NaLaTi₂O₆ (space group I-42m, No. 121), +2.4% equibiaxial strain in (100) by DFT-PBE → lattice constant c 8.064 Å, density 4.838 g/cm³, mean distance to the nearest neighbour 2.093 Å, shortest distance from Ti to its first shell of neighbours 1.965 Å, longest distance from Ti to its first shell of neighbours 2.033 Å, strain normal to the (100) plane -1.797 %
SnO (space group Pmn2₁, No. 31) by PBE+D3(BJ) (remark: doubtful) → lattice constant c 3.911 Å
LiMnF₃ (space group R-3, No. 148), -1% equibiaxial strain in (11-20) by DFT-r2SCAN → lattice constant c 13.74 Å, density 3.646 g/cm³, mean distance to the nearest neighbour 1.983 Å, shortest distance from Li to its first shell of neighbours 1.960 Å, longest distance from Li to its first shell of neighbours 2.142 Å, strain normal to the (11-20) plane 1.016 %
Zr10AlPb6Sn (space group P-31m), +1.5% uniaxial strain along [11-20] by DFT-r2SCAN → lattice constant c 5.964 Å, density 9.289 g/cm³, mean distance to the nearest neighbour 2.932 Å, shortest distance from Pb to its first shell of neighbours 3.031 Å, longest distance from Pb to its first shell of neighbours 3.804 Å, mean transverse strain -0.352 %